First-principles data

first transition state in the aqueous oxidation of the Si-Si bond of SiH(OH)2-SiH3 (a cluster model of silicon) by H2O2 with HCl, 3 further explicit waters, etchant at 1 mol/L, its parts already together, multistep oxidation; at this point: Si-O forms and 2 H transfers; B3LYP-D4/C-PCM; internuclear distance of the scissile Si–Si bond to the leaving group 2.346 Å; imaginary frequency magnitude 490 cm-1; bond-forming Si–O distance 1.913 Å; angle between the forming bond and the leaving-group bond 94 degrees
Si2H6(ads) on Cl-precovered Mo(321) with an Cl areal density of 7.2 × 10^14 cm⁻², 1.11 nm² cell; optB88-vdW//rev-vdW-DF2 (remark: the same calculation in rev-vdW-DF2 missed its lab check on clean surfaces; the layer rearranges into a higher form than its reference, and a lower one may exist; an adsorbed state may be short-lived; it may split as it lands); adsorption energy E_ads (negative = bound) -0.65 eV; adsorption energy difference from the bare surface (positive if weaker) 1.88 eV
Si(100)-(2×1), with one H on each dimer atom, reaction Si-H* + Si3H8 → Si-SiH2(SiH3)* + SiH4 (ligand exchange on a hydrogen-ended surface), 1.18 nm² cell; r²SCAN+rVV10 (remark: not checked against measurements); E(pre-reaction complex) − E(surface) − E(gas-phase reactant) -0.45 eV; ΔE from infinitely separated reactants to infinitely separated products -0.38 eV; reaction energy from isolated reactants to adsorbed products (before desorption) -0.54 eV; gaseous product desorption energy 0.17 eV
clean monoclinic ZrO2(001) surface, etch step *OH + *OH → *O + H2O(g) (H2O forming from OH and a neighbouring OH; once the site has reacted with 2 HCl), 1.07 nm² cell; rev-vdW-DF2//r²SCAN+rVV10 (remark: not checked against measurements; the initial surface may have a lower form; the surface is metastable, as it has a lower form); net energy change of the reaction ending in isolated products 1.65 eV
H_i close to the Ge(110)–GeO2 boundary, 7.7 Å into the Ge from interface 1, bonded to 2 Ge at charge +1, bonded to 1 Ge at charge -1; DFT (r2SCAN) (remark: one site in one model; one charge is only metastable; its depth differs with its charge; the same calculation in HSE06 missed its lab check); (0/-1) charge transition level above the Ge VBM -0.05 eV
In-Ga-Zn oxide (amorphous, 2:3:1 metal atomic ratio), O atom (neighbours In at 2.07 Å (which has 5 O), In at 2.13 Å (6 O), In at 2.14 Å (6 O), In at 2.30 Å (6 O)), defect-free, quenched sample 4, 1 eV broadening, energy scale calibrated to ZnO's measured peak; LAK with a full core hole on r²SCAN geometries (remark: not checked against measurements; a learned potential made the glass); O K-edge XAS peak cross-section (1st of 4 peaks) 1.31 Mb; cross section at the 2nd of 4 maxima in the O K-edge NEXAFS 0.72 Mb; σ_abs at the 3rd of 4 O K-edge peaks 0.67 Mb; absolute height of the 4th of 4 oxygen K-edge XAS peaks 0.49 Mb
complex formation equilibrium [Ti(H2O)6]³⁺ + C6H4O2²⁻ ⇄ [Ti(C6H4O2)(H2O)4]⁺ + 2 H2O in aqueous medium, ligand, in any protonation state: catecholate; ωB97M-V/SMD//B3LYP-D4 with 12 explicit outer waters (remark: this method missed its lab check; the method's mean absolute error on like measurements is 2.5 log units); common logarithm of the equilibrium binding constant at 25 °C 22.3; Δ_rG° at 25 °C -127.4 kJ mol⁻¹
In-Ga-Zn oxide (amorphous, 3:2:1 metal atomic ratio), O atom (neighbours Ga at 1.83 Å (which has 4 O), Zn at 2.00 Å (5 O), In at 2.38 Å (6 O), In at 2.38 Å (5 O); 2.33 Å from the defect) at an O vacancy (charge +2; the missing O was bonded to 1 In, 1 Ga and 2 Zn; nearest metals Ga at 2.3 Å, Zn at 2.3 Å, Zn at 2.5 Å, In at 2.6 Å and Zn at 3.1 Å), 1 eV broadening, energy scale calibrated to ZnO's measured peak; r²SCAN with half a core hole (remark: such values missed their lab check; a learned potential made the glass); X-ray absorption onset E_onset at the O K edge (0.25 Mb criterion) 532.11 eV; center of gravity of the O K-edge absorption from 528 to 548 eV 538.49 eV; O K-edge XAS peak position (1st of 4 peaks) 534.2 eV; position of the 2nd of 4 oxygen K-edge absorption peaks 536.3 eV; E_peak (O K-edge absorption, peak 3 of 4) 539.5 eV; 4th peak energy in O K-XANES (of 4 peaks) 542.9 eV
gallium oxide (No. 12), decohesion between adjacent (111) planes, β-gallia-type structure, axes b < c < a, β = 104°, cut between atomic planes 1.16 Å apart, with O outermost on both sides; DFT (r2SCAN); number of broken bonds per unit area 14.5 per nm²; longitudinal modulus along the plane normal 310 GPa
gas-phase ligand exchange Rh(hfac)(CO)2 + BH3 → RhH(CO)2 + BH2OC(CF3)(CHC(CF3)(O)), hfac: hexafluoroacetylacetonate; transition-state theory with Eckart tunneling on PBE0-D3(BJ)//ωB97X-D3(BJ) (remark: not checked against measurements; one step's saddle wasn't found in DFT; overstated, as the saddle lies below the reactants); log10 k_HPL at 100 °C (k in cm³/molecule/s) -9.3; log10 k_HPL at 200 °C (k in cm³/molecule/s) -9.8; log10 k_HPL at 300 °C (k in cm³/molecule/s) -10.3; log10 k_HPL at 400 °C (k in cm³/molecule/s) -10.8
hexagonal La2O3 (P-3m1), Ge on La's site next to Y on La's site, charge +1, atom: Y with 6 O at 2.23 to 2.48 Å, part of the defect; r²SCAN ΔSCF (remark: such values missed their lab check, which had only other elements); Y 3d BE shift referenced to the yttrium-on-lanthanum defect with charge 0 0.11 eV; initial-state Y 3d binding-energy shift with respect to the Y_La defect with charge 0 0.04 eV; final-state contribution to the Y 3d core-level shift relative to Y on the La site in charge state 0 0.07 eV
the gas-phase ion-pair formation e⁻ + NbO(OH)(OiPr)2 → NbO(OH)(OiPr)⁻ + OiPr⁺ (rearranged) + e⁻; ωB97M-V//ωB97X-D3(BJ) (remark: not checked against measurements); thermochemical reaction threshold ΔE(0 K) 9.31 eV
AlN(10-10), with one NH2 on each top Al and one H on each top N, band of the antisymmetric Al-N stretch of NH bonded to three Al (2 modes per cell) at the reacting site after the step N-H* + N-Hf(NH2)3* → (N)2Hf(NH2)2* + NH3 (earlier: HfCl4 binds at N-H and loses Cl as HCl, then NH3 replaces the grafted group's Cl with NH2, releasing HCl (three times)), 0.9 nm² cell; rev-vdW-DF2 (remark: not checked against measurements; the product may have lower forms; less sure, as it couples to atoms that were held); surface-normal component of the infrared intensity per cell 1.5 km/mol
gas-phase ligand exchange SnCl2 + Si(CH3)3(N(CH3)2) → Sn(N(CH3)2)Cl + SiCl(CH3)3; PW6B95-D3(BJ)//ωB97X-D3(BJ) (remark: not checked against measurements); enthalpy change from reactants to products at 298 K 16.5 kJ mol⁻¹
polar o-Hf0.5Zr0.5O2 with 6.25% of the cations replaced by Eu and 1.56% of the O sites left vacant as compensation, stress-free, one quasi-random Hf15Zr15Eu2O63 cell, uniform polarization reversal with the polar and spacer layers swapping roles; r²SCAN+rVV10 (remark: 4f levels left out); transition-state volume per cation 33.97 Å^3; calculated bandgap (at the transition state) 4.04 eV
amorphous In-Ga oxide (In:Ga = 1:2), In atom (bonded to 5 O; 3.81 Å from the defect) at an O vacancy with one H 3.6 Å away (charge -1; as H on metal; the missing O was bonded to 1 In and 2 Ga; the metals nearest to the vacant site are In at 1.5 Å, Ga at 1.7 Å, In at 2.5 Å, Ga at 3.0 Å and Ga at 3.3 Å); DFT (r2SCAN) (remark: not checked against measurements; a learned potential made the glass; metals trap two of the electrons, and in HSE06 such forms are almost never as stable as charge +1; without the cell's charged background, about 0.2 eV higher per unit of positive charge; with the core hole its sign may differ); initial-state In 1s core-level shift (CLS) from the mean In binding energy in the defect-free film 0.05 eV; ΔE_B(In 1s, initial state) with respect to the same site in the defect-free cell -0.01 eV
Pd in place of one Si atom 2.7 Å below the Si-terminated IrSi(011) surface, axes b < a < c; RPBE on rescaled rev-vdW-DF2 geometries (remark: the same calculation in rev-vdW-DF2 missed its lab check on pure metals); formation energy of substitutional Pd on the Si site (referenced to the elemental solids) 3.11 eV
HZO (No. 7), H(i)–Al(Hf), polar orthorhombic phase, Hf and Zr in alternate (001) planes, charge +1, spin 1/2, about C1 symmetry; hybrid DFT (HSE06) (remark: a lower, rearranged state exists); spin population summed over all Al atoms -0.01 electrons; spin population summed over all H atoms 0.00 electrons; spin population summed over all Hf atoms -0.02 electrons; spin population summed over all O atoms 1.03 electrons; spin population summed over all Zr atoms -0.01 electrons
oxygen vacancy (V_O) close to the interface between amorphous Al2O3 and amorphous SiO2, 4.7 Å into the amorphous SiO2 from interface 1, at a site bonded to 2 Si; hybrid DFT (HSE06) (remark: one site in one model; its rebonding leaves an atom further out short of a bond; this method missed its lab check; includes rebonding); configuration coordinate displacement ΔQ for the +2/0 transition 20.1 amu^½ Å
rutile (titanium dioxide), V(Ti), net spin 1 μB at charge -1 and 0 μB at charge -2, in a metastable form at charge -2; HISS (remark: one charge is never the lowest (negative U); depends on the cell's size; such values missed their lab check); vertical emission energy for radiative capture of an electron by the defect in charge state -1 0.18 eV; vertical photoionization energy for electron emission from charge state -2 3.69 eV
bare TiN(100), W atom (in Cl4W; bonded to 4 Cl, and to N and Ti of the surface) of reacted WCl6 (split into Cl4W (on N and Ti) and 2 × Cl (on Ti)), coverage 0.86 per nm²; r²SCAN+rVV10 (remark: other products may be lower); shortest W–Cl bond length 2.37 Å; max. W-Cl bond distance 2.42 Å; length of the W-N bond to the substrate 1.99 Å; length of the W-Ti bond to the substrate 2.70 Å; Δz above the uppermost heavy atom of the adsorbate-free surface 1.9 Å
amorphous In-Ga oxide (In:Ga = 1:5), O atom (bonded to 3 Ga; 3.23 Å from the defect) at an O vacancy (charge +2; the missing O was bonded to 1 In and 2 Ga; nearest metals Ga at 2.1 Å, In at 2.3 Å, Ga at 3.1 Å, Ga at 3.5 Å and In at 3.6 Å); DFT (r2SCAN) (remark: such values missed their lab check; a learned potential made the glass); ¹⁷O quadrupolar coupling constant C_Q 5.09 MHz; η_Q 0.35
initially bare Ru(10-10), after adsorbing 4.4 N per nm², reaction NH3(g) → N(surface) + 3/2 H2(g), 0.92 nm² cell; r²SCAN+rVV10 (remark: this method missed its lab check; r2SCAN+rVV10's magnetism here may be an artefact); ΔE_r averaged over coverage from 0 to this value 0.16 eV
a bilayer of H-MoSeTe (Te-Mo-Se from the bottom) on H-MoSeTe (Se-Mo-Te from the bottom) midway between AbA BcB and AbA CaC stacking, sites lettered from the bottom, anions in capitals; optB86b-vdW (remark: not checked against measurements; sensitive to the choice of valence shells); total energy relative to the AbA BcB configuration 17.27 meV per unit cell; spacing of the atomic planes bounding the van der Waals gap 3.681 Å